First-principles data

r2SCAN meta-GGA gives Ta4NbW3 (Pmmm) an electrons per atom (filled shells, Ta 5d) of 4.0, a band centre from the Fermi level (filled shells, Ta 5d) of -2.01 eV, an electrons per atom (filled shells, Nb 4d) of 4.3, a band centre from the Fermi level (filled shells, Nb 4d) of -1.80 eV, an electrons per atom (filled shells, W 5d) of 5.0 and a band centre from the Fermi level (filled shells, W 5d) of -2.01 eV.
r²SCAN+rVV10 predicts that Rb3Ac2PuSe6 (C2/m) has an electrons per atom (filled shells, Rb 4p) of 6.0, a band centre from the valence band top (filled shells, Rb 4p) of -11.06 eV, an electrons per atom (filled shells, Ac 6d) of 1.8, an electrons per atom (filled shells, Ac 5f) of 0.4, a band centre from the valence band top (filled shells, Ac 5f) of -2.51 eV and an electrons per atom (filled shells, Pu 6d) of 2.0.
r2SCAN meta-GGA gives ZrMn6Ga2Sn4 (P6/mmm) an electrons per atom (filled shells, Ga 4p) of 2.3, a band centre from the Fermi level (filled shells, Ga 4p) of -3.19 eV, an electrons per atom (filled shells, Sn 5s) of 1.4, a band centre from the Fermi level (filled shells, Sn 5s) of -7.88 eV, an electrons per atom (filled shells, Sn 5p) of 3.1 and a band centre from the Fermi level (filled shells, Sn 5p) of -3.26 eV.
r2SCAN meta-GGA predicts that CsCuSc2S4 (Cmcm) has an electrons per atom (filled shells, Cs 5p) of 6.0, a band centre from the valence band top (filled shells, Cs 5p) of -8.14 eV, an electrons per atom (filled shells, Cu 3d) of 9.7, a band centre from the valence band top (filled shells, Cu 3d) of -2.13 eV, an electrons per atom (filled shells, Sc 3d) of 1.6 and an electrons per atom (filled shells, S 3p) of 4.9.
r2SCAN meta-GGA gives Ca3Zn2Si3 (Cmcm) an electrons per atom (filled shells, Zn 3d) of 10, a band centre from the Fermi level (filled shells, Zn 3d) of -7.97 eV, an electrons per atom (filled shells, Si 3p) of 4.0 and a band centre from the Fermi level (filled shells, Si 3p) of -2.64 eV.
r2SCAN meta-GGA gives RhIrPt (P4/nmm) an electrons per atom (filled shells, Rh 4d) of 8.2, a band centre from the Fermi level (filled shells, Rh 4d) of -3.11 eV, an electrons per atom (filled shells, Ir 5d) of 7.8, a band centre from the Fermi level (filled shells, Ir 5d) of -3.95 eV, an electrons per atom (filled shells, Pt 5d) of 8.9 and a band centre from the Fermi level (filled shells, Pt 5d) of -3.58 eV.
r²SCAN+U+rVV10 gives C12H24Ba2Cl2N4NiO18 (P-1) an electrons per atom (filled shells, Cl 3p) of 5.7 and a band centre from the valence band top (filled shells, Cl 3p) of -1.18 eV.
r²SCAN+rVV10 predicts that RbNa2Ag3As2 (R-3m) has an electrons per atom (filled shells, Rb 4p) of 6.0, a band centre from the valence band top (filled shells, Rb 4p) of -11.80 eV, an electrons per atom (filled shells, Ag 4d) of 9.8, a band centre from the valence band top (filled shells, Ag 4d) of -4.63 eV, an electrons per atom (filled shells, As 4s) of 1.8 and a band centre from the valence band top (filled shells, As 4s) of -10.29 eV.
r²SCAN+rVV10 predicts that BaAgTeF (P4/nmm) has an electrons per atom (filled shells, Te 5p) of 5.1, a band centre from the valence band top (filled shells, Te 5p) of -2.24 eV, an electrons per atom (filled shells, F 2p) of 5.7 and a band centre from the valence band top (filled shells, F 2p) of -5.38 eV.
r2SCAN meta-GGA gives ScNi9Sb2 (P4/mmm) an electrons per atom (filled shells, Sb 5p) of 3.5 and a band centre from the Fermi level (filled shells, Sb 5p) of -5.52 eV.
r²SCAN+rVV10 gives LiC5H3O2N4·2H2O (P1) an electrons per atom (filled shells, C 2p) of 2.1, a band centre from the valence band top (filled shells, C 2p) of -6.02 eV, an electrons per atom (filled shells, O 2p) of 4.9, a band centre from the valence band top (filled shells, O 2p) of -4.20 eV, an electrons per atom (filled shells, N 2p) of 3.6 and a band centre from the valence band top (filled shells, N 2p) of -5.07 eV.
r2SCAN meta-GGA predicts that L12 scandium trialuminide has an electrons per atom (filled shells, Sc 3d) of 2.2, a band centre from the Fermi level (filled shells, Sc 3d) of -2.13 eV, an electrons per atom (filled shells, Al 3p) of 2.2 and a band centre from the Fermi level (filled shells, Al 3p) of -3.65 eV.